Task: estimate the ωB97M-V//r2SCAN+rVV10 result for the reaction [C4H10O2Si]H* + Ru(EtCp)2 → [C4H10O2Si]Ru(EtCp)* + EtCpH (Ru(EtCp)2 = bis(ethylcyclopentadienyl)ruthenium) at a full inhibitor layer of butyltrihydroxysilane (bound by Si(nBu)(OH)3 + H* → SiC4H11O2* + H2O; 2.8 per nm²) on amorphous SiO2 with 4.1 OH/nm² (1.45 nm² cell) (remark: not checked against measurements; one patch of a glass that a learned potential made; the slab has a lower form).
Answer: apparent activation energy relative to the separated reactants 1.26 eV, activation energy E_a referenced to the adsorbed state 2.30 eV, E(adsorbed products) − E(separated reactants) 0.39 eV and overall reaction energy, separated reactants to separated products 1.85 eV